First-principles data

Within SCAN, In5GaNAs5 (Cm) is found to have a volume of 24.8 Å³ per atom.
Within PET-OMat-S+D3(BJ) (machine-learned potential), Hf2ZrSSe5 (P3m1) (+1.5% biaxial strain in the (0001) plane) is found to have an energy relative to the unstrained cell of 4.700 meV/atom and a mean in-plane stress, positive in tension of 2.018 GPa.
HfZrPdPtSi₂ (Pmc2₁, #26) (-0.8% isotropic strain within the (010) plane) was studied in DFT (PBEsol), where its lattice constant a equals 3.835 Å, its lattice constant b equals 7.577 Å, its lattice constant c equals 6.499 Å, its density equals 11.03 g/cm³, its mean distance to the nearest neighbour equals 2.545 Å and its shortest distance from Pd to its first shell of neighbours equals 2.448 Å.
A freestanding sheet of gallium telluride (GaTe) (using the GaSe cell parameters) was studied in DFT-LDA, where its electron affinity equals 3.71 eV.